{"compound": "adsorbate-free Ru(0001)", "system": "band of the skeletal bend at N bonded to two C and two Ru (mixed with the rock of CH3 bonded to N; symmetric Ru-N stretch of N bonded to two C and two Ru; the highest in wavenumber of 3 such; one mode per cell) at the reacting site before the step NMe2* → NMe* + CH3* (earlier: NMe2 is adsorbed alone), 1.0 nm² cell", "method": "rev-vdW-DF2", "remark": "not checked against measurements", "IR intensity per cell from the dynamic dipole normal to the surface [km/mol]": 0.1}
{"compound": "6-atom Au cluster on β-Si3N4(10-10) with 4.5 NH2 and 4.5 NH per nm²", "system": "unreacted with the surface", "method": "r²SCAN+rVV10", "remark": "this method missed its lab check", "energy of the non-flat (heaped or upright) geometry referenced to the flat-lying geometry [eV]": 0.18}
{"compound": "gaseous AsH2Ph", "system": "name: phenylarsine", "method": "binary-encounter-Bethe (BEB) theory on G0W0 levels//ωB97X-D3(BJ)", "remark": "not checked against measurements", "electron-impact TICS at 70 eV [Å²]": 18.9, "electron-impact TICS at 100 eV [Å²]": 18.0, "electron-impact TICS at 200 eV [Å²]": 13.9, "electron-impact TICS at 500 eV [Å²]": 7.97, "electron-impact TICS at 1000 eV [Å²]": 4.79}
{"compound": "an O vacancy holding one H in amorphous In-Ga-Zn oxide (In:Ga:Zn = 4:2:3)", "system": "mean over sites", "method": "r²SCAN + transition-state theory", "remark": "a learned potential made the glass; not checked against measurements; in r2SCAN it would probably ionise first at some sites", "base-10 logarithm of the transition-state-theory rate (per second) of the lowest-barrier H hop between metal neighbors, q = +1, 100 °C": -9.2, "base-10 logarithm of the transition-state-theory rate (per second) of the lowest-barrier H hop between metal neighbors, q = +1, 250 °C": -2.8, "base-10 logarithm of the transition-state-theory rate (per second) of the lowest-barrier H hop between metal neighbors, q = +1, 400 °C": 0.8}
{"compound": "indium gallium oxide (amorphous, 1 In per 1 Ga)", "system": "O atom (bonded to 1 In and 2 Ga; 2.91 Å from the defect) at an O vacancy holding two H (charge +2; as one H on metal and a hydroxyl; the missing O was bonded to 2 In and 1 Ga; nearest metals Ga at 1.8 Å, In at 2.3 Å, In at 2.9 Å, In at 3.7 Å and Ga at 3.7 Å)", "method": "LAK on r²SCAN geometries", "remark": "such values missed their lab check; a learned potential made the glass", "¹⁷O quadrupolar coupling constant C_Q [MHz]": 5.81}
{"compound": "monoclinic HfO2", "system": "(Ti_Hf + Zr_Hf) complex, charge -1, spin 1/2, about C1 symmetry, nucleus: O with 2 Hf at 2.00 to 2.09 Å and 1 Ti at 2.05 Å, 2.05 Å from the atom with the most spin", "method": "PBEsol on HSE06 geometries", "¹⁷O Fermi contact term [MHz]": 5.48, "axial component of the ¹⁷O hyperfine tensor, (A∥ − A_iso)/2 [MHz]": -1.87, "¹⁷O CQ [MHz]": 0.79, "local spin population from Voronoi analysis [electrons]": 0.019}
{"compound": "α-cristobalite SiO2(101) surface with 4.9 single silanol groups per nm²", "system": "band of the bend of OH bonded to In (mixed with the torsion of OH bonded to Si; Si-O stretch of OH bonded to In and Si; 2 modes per cell) at the reacting site before the step In-O-H* + HfCl4 → In-O-HfCl3* + HCl (earlier: InMe3 binds at O-H and loses Me as CH4, then H2O replaces the grafted group's Me with OH, releasing CH4 (twice)), 1.6 nm² cell", "method": "PBEsol", "remark": "such values missed their lab check in r2SCAN+rVV10", "intensity-weighted ⟨ν̃_harm⟩ [1/cm]": 878}
{"compound": "Mo", "space_group": "Im-3m", "system": "ordered Y-for-Mo substitution (1 per 16 Mo sites), neutral Mo15Y cell of symmetry Pm-3m, in tension along [100], other stresses relaxed", "method": "RPBE", "remark": "not checked against measurements; earlier instabilities weren't tested", "ideal tensile strength (first maximum of the true stress) [GPa]": 21.9, "engineering strain corresponding to the ideal tensile strength [%]": 12.5, "solute-induced relative change in the host's ideal strength in tension [%]": -20.2}
{"compound": "Ge(100)-2×1 with each dimer capped by one OH and one H and all OH aligned along one side of the row", "system": "etch step (*Ge)2(*GeH)Ge(OH) + HCl(g) → (*Ge)(*GeH)GeCl(OH) + *GeH (HCl breaking the Ge-Ge back bond), at the Ge that starts bonded to O at 1.80, Ge at 2.44, Ge at 2.45 and Ge at 2.52 Å, whose 2.45 Å bond breaks, 1.28 nm² cell", "method": "HSE06-D3(BJ)//r²SCAN+rVV10", "remark": "not checked against measurements; a proton is already shared or passed in the adsorbed state", "reactant adsorption energy (negative if bound) [eV]": -0.75}
{"compound": "HfZrO4", "space_group": "Pc", "system": "(Y_Zr + H_i) complex, an ordered alloy, in its lowest form at each charge", "method": "r²SCAN", "remark": "not checked against measurements", "ε(0/2-) − Ev [eV]": 3.21, "dε(0/-2)/dP, referenced to the VBM [meV/GPa]": 5, "pressure coefficient of EC − ε(0/-2) [meV/GPa]": 8}
{"compound": "reaction Cu(C2H4)* → Cu* + C2H4* on Al/Cu-terminated θ-CuAl2(101)", "method": "harmonic transition-state theory on r²SCAN+rVV10//rev-vdW-DF2", "remark": "the same calculation in rev-vdW-DF2 missed its lab check on barriers", "log10 of the forward rate constant in s⁻¹ at 200 °C": 6.7, "log10 of the forward rate constant in s⁻¹ at 300 °C": 7.6, "log10 of the forward rate constant in s⁻¹ at 400 °C": 8.2, "300 °C reverse rate constant per site at unit coverages, log10(k/s⁻¹)": 9.2}
{"compound": "clean (111) surface of bixbyite Y2O3", "system": "reaction Y(CF3COO)3* + 3 H* (on O) → Y vacancy holding 3 H + Y(CF3COO)3(g) at a top Y atom (originally bonded to 5 O), 1.94 nm² cell", "method": "rev-vdW-DF2//r²SCAN+rVV10", "remark": "not checked against measurements; a state may be metastable", "E_des of the etch product [eV]": 5.64}
{"compound": "H at the Cu(111)/β-Si3N4(0001) coincidence interface", "system": "one solute atom per 0.50 nm², matched at 9:1 surface cells, rotated by 0°, Si3N4 strained by -0.3% and -0.3%", "method": "PBEsol", "remark": "the same calculation in r2SCAN missed its lab check; an idealized interface, with no sites tried inside the Si3N4; the conductor would break within itself first; the fracture surfaces are metastable; holds only for this coverage, as the guest rebuilds the face; includes a transfer of charge that parted faces wouldn't have", "ΔW_sep per solute atom (Rice-Wang), solute on the Si3N4 fracture surface, negative for embrittlement [eV]": -1.36}
{"compound": "sapphire (Al2O3)", "system": "(Ca_Al + Hf_Al) complex, charge +2, spin 1, about C1 symmetry, nucleus: O with 4 Al at 1.87 to 2.20 Å and 1 O at 2.14 Å, with the most spin", "method": "HSE06", "Np↑ − Np↓ in the atom's PAW sphere [electrons]": 0.448}
{"compound": "h-BN", "space_group": "P63/mmc", "system": "(Al_B + N_B) complex, at the measured lattice, charge +2, C1 symmetry", "method": "HSE06", "average distance between the defect N atom and 2 neighboring N atoms [Å]": 1.315}
{"compound": "an α-In2Se3-type monolayer of AlInS2Se (S-Al-Se-In-S from the bottom)", "system": "the polar form is the one with its fourfold metal below, in the reversed form with its fourfold metal above, on the polar form's lattice", "method": "LDA", "remark": "not checked against measurements", "energy relative to the polar phase [meV per 5-atom cell]": -25.50, "vacuum-to-vacuum electrostatic potential step (top minus bottom) [V]": 1.476}
{"compound": "polar orthorhombic (Pca21) Hf0.5Zr0.5O2 with Zn on 3.12% of the cation sites and compensating vacancies on 1.56% of the O sites", "system": "(001) film at -2% biaxial strain, one quasi-random Zr16Hf15ZnO63 cell, uniform polarization reversal with the polar and spacer layers swapping roles", "method": "r²SCAN+rVV10", "remark": "not checked against measurements", "energy barrier to polarisation reversal, ΔEb [meV per formula unit]": 65.2, "energy of the switched state relative to the initial state, with the dopant sites unchanged [meV per formula unit]": 24.1, "Psp (half the switching charge along c) [μC/cm²]": 57.0}
{"compound": "bare TiN(100)", "system": "one impact of a neutral 50 eV Ar atom, incident at 55° from the normal, on a line that passes 1.00 Å from N at the top and 0.68 Å from Ti 0.2 Å below the top, slab at 0 K", "method": "r²SCAN molecular dynamics", "remark": "not checked against measurements; one trajectory, not a mean", "residual broken-bond count in the slab": 0.00}
{"compound": "amorphous In-Ga-Zn oxide (In:Ga:Zn = 2:1:2)", "system": "O atom (bonded to 1 In and 3 Zn; 2.99 Å from the defect) at interstitial H (charge -1; as H on metal; nearest metals Zn at 1.6 Å, In at 1.9 Å, Ga at 3.4 Å, Zn at 3.5 Å and Zn at 3.5 Å)", "method": "r²SCAN", "remark": "not checked against measurements; a learned potential made the glass; usually not the lowest form at this charge; without the cell's charged background, about 0.2 eV higher per unit of positive charge; with the core hole its sign may differ", "O 1s XPS binding energy shift (initial-state approximation) referenced to the mean of all O sites in the defect-free film [eV]": 0.20, "initial-state O 1s core-level binding energy shift relative to the same atom in the defect-free structure [eV]": -0.12}
{"compound": "initially bare Ir(100), after adsorbing 20.4 Cl per nm²", "system": "1.18 nm² cell", "method": "r²SCAN+rVV10", "remark": "a rebuilt layer, which a real surface needn't reach; r2SCAN+rVV10's magnetism here may be an artefact", "mean Bader charge of lifted surface Ir bonded to 6 Cl from the added atoms, before modification [e]": -0.06, "mean Bader charge after the modification, lifted surface Ir bonded to 6 Cl of the added atoms [e]": 1.17}
{"compound": "bare Rh(111)", "system": "Cl atom (bonded to W, and to 2 Rh of the surface; Cl-W 2.89 Å, Cl-surface Rh 2.43 to 2.45 Å) of intact adsorbed WOCl4, coverage 1.01 per nm²", "method": "r²SCAN ΔSCF on r²SCAN+rVV10 geometries", "remark": "its lab check passed, but had no case like this; partly dissociated, with a bond stretched by over 18%; at best metastable, as a reacted form is lower", "Cl 2p3/2 core-level binding energy relative to EF (calibrated against one experimental peak) [eV]": 198.36}
{"compound": "sinoite (Si2N2O)", "system": "Fe_i center, in the lowest form on its migration path", "method": "PBEsol", "remark": "not checked against measurements", "Ω_rel for q = +2 with EF at the valence-band maximum [Å^3]": -14.4, "relaxation volume for q = +2, EF at the CBM [Å^3]": 6.4}
{"compound": "[Pd(C2H3N3)2(H2O)2]2+ (solvent: water)", "system": "square planar, singlet, ligand bound by 2 ring N, protonated at ring N ×2; ligand, in any protonation state: 1,2,4-triazole", "method": "ωB97M-V/SMD//B3LYP-D4 with no outer waters", "lowest Wiberg bond order from Pd to the ligand's ring N": 0.44, "highest Wiberg bond order from Pd to the ligand's ring N": 0.46, "smallest Wiberg bond order among the Pd–OH2 bonds": 0.26, "maximum palladium–water bond order (Wiberg)": 0.28}
{"compound": "indium zinc oxide (amorphous, 1 In per 5 Zn)", "system": "O atom (bonded to 1 In and 3 Zn; 3.86 Å from the defect) at interstitial H (charge +1; as a hydroxyl; nearest metals Zn at 2.4 Å, Zn at 2.5 Å, Zn at 2.5 Å, Zn at 2.6 Å and Zn at 2.6 Å)", "method": "r²SCAN", "remark": "such values missed their lab check; a learned potential made the glass; includes a lasting rearrangement of the glass", "¹⁷O quadrupolar coupling constant C_Q [MHz]": -1.97, "electric-field-gradient (EFG) asymmetry η": 0.41}
{"compound": "amorphous Ga-Zn oxide (Ga:Zn = 5:1)", "system": "O atom (bonded to 2 Ga and 1 Zn; 3.83 Å from the defect) at an O vacancy (charge 0; the missing O was bonded to 2 Ga and 1 Zn; nearest metals Zn at 1.6 Å, Ga at 1.7 Å, Ga at 1.7 Å, Ga at 3.2 Å and Ga at 3.7 Å)", "method": "r²SCAN", "remark": "not checked against measurements; a learned potential made the glass; with the core hole its sign may differ", "O 1s XPS binding energy shift (initial-state approximation) referenced to the mean of all O sites in the defect-free film [eV]": 0.19, "initial-state O 1s core-level binding energy shift relative to the same atom in the defect-free structure [eV]": 0.01}
{"compound": "C2H2 adsorbed on Co/Si-terminated CoSi2(110)", "method": "rev-vdW-DF2", "change in zero-point energy upon adsorption [eV]": 0.12, "net Bader charge of the adsorbate [e]": -1.50, "work function change upon adsorption at one adsorbate per 1.21 nm² [eV]": -0.23, "highest-frequency harmonic mode of the adsorbate [1/cm]": 2993}
{"compound": "SiH2(NHtBu)2 adsorbed on hydroxylated rutile SnO2(110), with 4.7 terminal OH and 4.7 bridging OH per nm²", "system": "coverage 0.58 per nm², reacted: its Si on 1 O, rearranged, and in the adsorbate 1 Si-H bond opened and 1 N-H bond formed, and in the surface 1 O-H bond opened and 1 O-H bond formed", "method": "r²SCAN+rVV10", "remark": "not checked against measurements; electrons probably enter the slab's conduction band, so it's sensitive to the cell and method; depends on the slab's thickness; other products may be lower", "reactive chemisorption energy, gas-phase reference (negative = exothermic) [eV]": -2.09}
{"compound": "Cu(100) surface carrying 3.9 adsorbed fluorine atoms per nm², with no termination before adsorption", "system": "1.01 nm² cell", "method": "r²SCAN+rVV10", "remark": "from a provisional projection", "average back-bond ICOHP to Cu before surface modification (bonds that stay intact, surface Cu that receives 1 added F) [eV]": -0.91, "final-state average ICOHP of the unbroken back bonds to Cu of surface Cu atoms having 1 added F neighbours [eV]": -0.78}
{"compound": "interstitial-type C defect near the boundary of non-crystalline Al2O3 on non-crystalline InGaZn4O7", "system": "1.8 Å into the amorphous InGaZn4O7 from interface 1, bonded to 3 O at charge +4, bonded to 1 O + 2 Zn at charge 0, Fermi level at the VBM of amorphous InGaZn4O7, against graphite", "method": "HISS", "remark": "one site in one model; not checked against measurements", "E_f (q = +1) [eV]": 1.48, "E_f (q = 0) [eV]": 4.79}
{"compound": "HN(CH3)2 adsorbed on the Al/Ru termination of RuAl(110)", "method": "detailed balance with unit sticking on rev-vdW-DF2", "remark": "this method missed its lab check on binding energies", "log₁₀ of the desorption rate coefficient in s⁻¹ at 200 °C": 4.3, "log₁₀ of the desorption rate coefficient in s⁻¹ at 300 °C": 6.4, "log₁₀ of the desorption rate coefficient in s⁻¹ at 400 °C": 7.9}
{"compound": "cubic diamond (C)", "system": "Fe_C center, charge -1, spin 1/2, about C3v symmetry, nucleus: C with 4 C at 1.52 to 1.55 Å, 3.97 Å from the atom with the most spin, mean of 3 alike", "method": "DD-PBE0 on HSE06 geometries", "A_iso(¹³C) [MHz]": 11.5, "axial component b of the carbon-13 hyperfine tensor (A∥ = a + 2b) [MHz]": 1.04, "local spin population from Voronoi analysis [electrons]": 0.008}
{"compound": "second transition state in the aqueous cleavage of the Sn-N bond of SnF3-NHSn(OH)3 (a cluster model of the oxidised surface of a nitride of Sn) by HF2⁻", "system": "3 further explicit waters, etchant at 1 mol/L, a path on which the metal first binds the new group; at this point: Sn-F forms, Sn-O breaks and H transfer", "method": "ωB97M-V/SMD//B3LYP-D4", "Wiberg index of the scissile Sn–N bond to the leaving group": 0.53, "net atomic charge of the tin centre from intrinsic atomic orbitals [e]": 2.06, "charge of the departing N atom in the intrinsic atomic orbital basis [e]": -0.93, "forming-bond Sn–F Wiberg index": 0.17}